{"formula": "MIM structure with a monoclinic ZrO₂(010) dielectric and TiN(001) electrodes", "case": "N atom (bonded to 5 Ti at 2.06 to 2.15 Å; in the electrode's outer plane) in a stack", "xc": "r2SCAN ΔSCF", "remark": "atoms' shifts narrowly missed their lab check; one small model of the interface; the stack has a lower, rebuilt form; the stack's own moments are left out", "binding energy of the nitrogen 1s core level from the Fermi energy, calibrated using one experimental line [eV]": 396.60, "N 1s CLS vs. mean BE inside the electrode [eV]": -0.43}
{"formula": "copper dialuminide (CuAl₂)", "sg": "I4/mcm, No. 140", "case": "pair of substitutional titanium (replacing aluminum) and interstitial carbon atoms, θ phase structure, 96-site supercell, 4.03 Å apart, sharing no host neighbours, C beside 4 Al", "xc": "RPBE on rescaled r2SCAN geometries", "remark": "not checked against measurements; the interaction reaches far, so further shells and periodic images may matter", "E_b (positive if bound) [eV]": -0.222}